Computed values

Within PW6B95-D3(BJ)//ωB97X-D3(BJ), the reaction TaI₅(g) + Si₂Cl₆(g) → Ta(SiCl₃)I₄(g) + SiCl₃I(g) (remark: not checked against measurements) is found to have an activation enthalpy at 298 K (from separated reactants, singlet path) of 147.5 kJ/mol.
Within r²SCAN-D4//ωB97X-D3(BJ), the In(CH₂)(CH₃)₂ + NH₃ abstraction channel of the gas-phase In(CH₃)₃ + NH₂ reaction (remark: the same calculation in ωB97M-V missed its lab check on activation energies) is found to have an activation enthalpy at 298 K (from separated reactants, doublet path) of -4.9 kJ/mol.